Calculated properties

calcium cadmium antimonide (Ca2CdSb2) in Cmc21, no. 36 by HSE06 -> net magnetization 0.00 Bohr magnetons per atom
intermetallic ReOsIr in Pnma, no. 62 by r²SCAN -> net magnetization 0.00 Bohr magnetons per atom
Li5Ni3O8 in P2/m by r²SCAN (remark: the magnetic order is undecided) -> net magnetization 0.06 Bohr magnetons per atom
lanthanum nickel silicide (LaNi2Si2) in I4/mmm, no. 139 by r²SCAN -> net magnetization 0.00 Bohr magnetons per atom
Cs2AgSnAs2Cl in I-4m2 by r²SCAN -> net magnetization 0.00 Bohr magnetons per atom
barium manganese iridium oxide (Ba2MnIrO6) in P-3m1, no. 164 by r2SCAN+U -> net magnetization 0.00 Bohr magnetons per atom
VWNF5 in P4cc, no. 103 by r2SCAN+rVV10 -> net magnetization 0.26 Bohr magnetons per atom
CrNbF6 in R-3 by r2SCAN+rVV10 -> net magnetization 0.62 Bohr magnetons per atom
LiNbTeO6 in R3 by r²SCAN -> net magnetization 0.00 Bohr magnetons per atom
sodium calcium gadolinium oxide (Na2CaGd2O5) in Cmcm, no. 63 by PBE -> net magnetization 0.00 Bohr magnetons per atom
magnesium tantalum sulfide (MgTa2S6) in C2/m, no. 12 by r²SCAN -> net magnetization 0.00 Bohr magnetons per atom
HPO2F2 in Cmc21 by rev-vdW-DF2 -> net magnetization 0.00 Bohr magnetons per atom